* Al₈Pt₆Si in R-3, #148: HSE computed band gap 0.00 eV